Calculated properties

Within r²SCAN+D3(BJ), K2NaH2F (Cm, monoclinic) is found to have an effective mass of electrons of 0.62 m_0.